| compound | symmetry | functional | mean density of states in a window of roughly ±0.2 eV centred on EF [states/eV per atom] |
|---|---|---|---|
| monoclinic AgPtBa₄ | C2/m | BEEF-vdW | 0.819 |